Computed values

tetragonal tungsten silicide
functional: optB88-vdW
remark: doubtful: it includes the strain energy of another functional's geometry
energy of formation: -0.2 eV/atom
observed: formation enthalpy -94.1 kJ/mol (298 K)

Ga2SbBi (R3m)
functional: GGA-PBE
volume: 32 Å³/atom

HfNbN2 (P-3m1)
functional: DFT-LDA
lowest optical phonon at the zone centre (negative if imaginary): 104.5 cm⁻¹

Pb3SnGe2Si2 (Fmm2)
functional: DFT-LDA
volume: 29 Å³/atom

PtCuAl4 (I422), (100) surface, 9.1 Å film
functional: GGA-PBE
work function: 4.0 eV

NbSSe (P-3m1), W incorporated on the Nb sublattice, on 1 of 8 sublattice sites
functional: rev-vdW-DF2
substitution energy: 0.9 eV

Al5Cu4Ni (Cm), (010)-oriented surface, slab thickness = 4.1 Å
functional: GGA-PBE
work function: 4.5 eV

Si3C (P3m1)
functional: r²SCAN
density of states within about 0.4 eV of the Fermi level: 0.204 states/eV per atom

HfMoN2O2 (C2/m), (110) surface, 3.7 Å film
functional: r²SCAN
electron affinity: 4.2 eV

CoMoSi (F-43m), neutral vacancy on the Si sublattice, 24 atoms per supercell
functional: revPBE
remark: doubtful
density of states within about 0.4 eV of the Fermi level: 0.721 states/eV per atom

Li4Br3Cl (Pm-3m)
functional: GGA-PBEsol
mean electronic relative permittivity: 3.433
long-wavelength refractive index (mean over directions): 1.853
birefringence (extraordinary less ordinary index): 0.000

MoW2Si4Ge2 (C2)
functional: GGA-PBE
remark: without LO-TO splitting
top optical phonon: 390 cm-1

ilmenite FeTiO3, (0001)-oriented surface, slab thickness = 9.2 Å
functional: GGA-PBEsol
net moment: 0.8 μB/atom

HgCdS2 (P63mc)
functional: HSE06@PBE
calculated smallest direct gap: 1.121 eV

Pb5S2Se3 (I4/mmm)
functional: GGA-PBEsol
elastic constant C33: 142.2 GPa
elastic constant C44: 18.12 GPa
Poisson's ratio (Hill average): 0.266
longitudinal speed of sound in a polycrystal: 3.467 km/s
transverse speed of sound in a polycrystal: 1.959 km/s
elastic Debye temperature: 215.2 K

Pb4HgPt (I422), (100)-oriented surface, slab thickness = 7.6 Å
functional: r²SCAN
density of states within about 0.2 eV of the Fermi level: 0.470 states/eV per atom

Ta2AsP (Imm2), (010) surface, 6.8 Å film
functional: GGA-PBEsol
work function: 4.8 eV

ordered In0.25Ga0.25Al0.5P (Pm), neutral P on the Ga site, 32 atoms per supercell
functional: GGA-PBEsol
calculated widest gap near the Fermi level: 0.485 eV
calculated gap between filled and empty levels: 0.485 eV

GaCuSSe (P3m1), (11-20)-oriented surface, slab thickness = 7.7 Å
functional: GGA-PBEsol
surface energy: 0.2 J/m2

ordered Ga0.5Al0.5P (P-4m2), (100)-oriented surface, slab thickness = 9.6 Å
functional: DFT-LDA
mean distance to the nearest neighbour: 2.323 Å
distance between the film's outermost nuclei: 8.050 Å
shortest distance between two atoms: 2.299 Å

Au3Ga2Ba (P-3m1)
functional: r2SCAN+D3(BJ)
remark: doubtful: it includes the strain energy of another functional's geometry
energy of mixing from BaGa5 and BaAu5 in the P6/mmm structure: -179.2 meV/atom

ordered W0.5Mo0.5S2, neutral S on the Mo site in a sheet, 36 atoms per supercell
functional: GGA-PBE
height between the outermost atoms: 3.159 Å
mean outward shift of the defect site's first shell of neighbours: 0.067 Å
largest shift of a host atom: 0.106 Å

Ag5Li2 (C2/m)
functional: GGA-PBEsol
remark: doubtful: it includes the strain energy of another functional's geometry
energy of formation: -0.1 eV/atom

Cs2MnTe2 (C2/c), Ba substituting for Cs, 1 in 12
functional: PBE+U
remark: doubtful: the moment doesn't fit the electron count, so bands are partly filled on this k-mesh
net spin moment of the cell: 0.503 μB
largest spin moment on one atom: 4.536 μB

GeCSi6 (Cm), (010)-oriented surface, slab thickness = 3.7 Å
functional: GGA-PBEsol
remark: doubtful: it includes the strain energy of another functional's geometry
surface energy: 1.1 J/m2

Al3GaIn2P6 (Cm)
functional: GGA-PBE
calculated band gap: 1.5 eV

ordered SnS1.5Se0.5 (Cm), free-standing 2D crystal, layer number N = 1
functional: PBE+D3(BJ)
remark: doubtful
ionization energy: 6.2 eV

NbSiC2 (R3m), neutral vacancy on the C sublattice (next to 1 Nb and 3 Si), 28 atoms per supercell
functional: GGA-PBEsol
density of states within about 0.4 eV of the Fermi level: 0.406 states/eV per atom

TaVC2 (P4/mmm), (110)-oriented surface, slab thickness = 8.6 Å
functional: r2SCAN+SOC
work function: 3.8 eV

InAlCdTe4 (I-4)
functional: PBEsol+D3(BJ)
remark: doubtful
mean electron mass: 0.39 m_e

HgTe (mercury(II) telluride) (F-43m), (110)-oriented surface, slab thickness = 9.4 Å
functional: optB88-vdW
electron affinity: 4.3 eV
observed: HgTe (F-43m): electron affinity 5.5 eV

NiCoVSi3 (R3m), neutral vacancy on the vanadium sublattice, 24-atom supercell, referenced to the pure elements
functional: GGA-PBE
remark: doubtful: it includes the strain energy of another functional's geometry
defect formation energy: 2.2 eV